{"formula": "SiF2 adsorbed on hydroxylated α-cristobalite SiO2(101) with 4.9 single Si–OH groups per nm²", "case": "coverage 0.61 per nm², reacted: SiOHF2 (with OH from the surface, on Si)", "xc": "rev-vdW-DF2//r2SCAN+rVV10", "remark": "the same calculation in r2SCAN+rVV10 missed its lab check; other products may be lower", "reaction energy for chemisorption from the gas, with reaction at the surface (negative = exothermic) [eV]": -1.52}